1. hydroxylated hexagonal La2O3(0001) at a coverage of 10.0 OH per nm², reaction O-H* + O-Ta(NtBu)(NEt2)2* → (O)2Ta(NtBu)(NEt2)* + HNEt2 (later ligand exchange; following O-H* + Ta(NtBu)(NEt2)3 → O-Ta(NtBu)(NEt2)2* + HNEt2; the grafted Ta is bonded to one O and one OH of the surface), 1.20 nm² cell: r2SCAN+rVV10 (remark: may be largely strain; other bonds change too) d_Ta-O (new bond, final state) 2.09 Å
2. hydroxylated α-Al2O3(0001) with 15.3 bridging OH per nm², reaction O-TaCl4* + H2O → O-TaCl3(OH)* + HCl (co-reactant's ligand exchange; following O-H* + TaCl5 → O-TaCl4* + HCl; the grafted Ta is bonded to one O and two OH of the surface), 1.37 nm² cell: r2SCAN+rVV10 d_Ta–O (newly formed bond, final state) 1.92 Å
3. m-HfO2(-111) surface with mixed hydroxylation, 2.3 bridging and 2.3 terminal OH per nm², reaction O-Ta(NtBu)(NEt2)2* + H2O → O-Ta(NtBu)(NEt2)(OH)* + HNEt2 (co-reactant's ligand exchange; following O-H* + Ta(NtBu)(NEt2)3 → O-Ta(NtBu)(NEt2)2* + HNEt2; the grafted Ta is bonded to two O of the surface), 1.31 nm² cell: r2SCAN+rVV10 d_Ta-O (new bond, final state) 2.09 Å